| formula | case | functional | In-N distance (bond to the leaving group) [Å] |
|---|---|---|---|
| intermediate minimum on the reaction profile for In–N scission by HF2⁻ in the water-solvated InN model cluster InF2(H2O)-NHIn(OH)2(H2O) | 3 further explicit waters, etchant at 1 mol/L, a path on which the metal first binds the new group; at this point: with the bond whole and a new group other than water on the metal | B3LYP-D4/C-PCM | 2.210 |